KCaP (space group P4/nmm, No. 129); DFT-r2SCAN; K0 26 GPa
Pr3Ru2Ge2 (space group Pbcm, No. 57); DFT-r2SCAN; K0 94 GPa
Mn5GeSi2 (space group Cmcm, No. 63); DFT-r2SCAN; K0 142 GPa
Ti2Ni3Ge (space group P6_3/mmc, No. 194); DFT-r2SCAN; K0 187 GPa
ZrPtCu4 (space group F-43m, No. 216); r2SCAN+rVV10; K0 192 GPa
WTeSe (space group C2/m, No. 12); r2SCAN+D4; K0 42 GPa
MnGe53 (space group F-43m, No. 216); DFT-r2SCAN; K0 69 GPa
Sr6HoSc(BO3)6 (space group R-3, No. 148); DFT-r2SCAN; K0 80 GPa
ZrTi6Sn4 (space group P6_3/mmc, No. 194); r2SCAN+rVV10; K0 108 GPa
MoIn31Sn16S16 (space group P2, No. 3); r2SCAN+rVV10; K0 43 GPa
MgAl5O7N (space group R3m, No. 160); DFT-r2SCAN; K0 214 GPa
HoTl (space group Pm-3m, No. 221); DFT-r2SCAN; K0 63 GPa
Ag24PdP7Te32 (space group P1, No. 1); r2SCAN+rVV10; K0 36 GPa
Ca3AuSn3 (space group C2/m, No. 12); DFT-r2SCAN; K0 50 GPa
Pd2CuAl4 (space group R-3m, No. 166); r2SCAN+rVV10; K0 141 GPa
IrO2 (space group Pa-3); DFT-r2SCAN; K0 321 GPa